Computed values

T-phase (P42/nmc) Hf0.5Zr0.5O2 (110) film with 2 layers of metal ions and vacuum on both sides, cations ordered in alternating Hf and Zr planes, 2 H2O added to each face of the 26 Å² surface cell, Miller indices for a 3.6 × 3.6 × 5.2 Å cell / r2SCAN+rVV10 (remark: not checked against measurements) / average cation Bader charge in cation layer 1 from the surface (averaged over both surfaces) 2.70 e